DFT results

Compound  Functional  Remark  Schottky barrier Φ$_{p}$ [eV]
Pb$_{3}$Ir on an alumina substrate  r²SCAN with HSE06 band edges  a learned potential made the glass; doubtful  4.292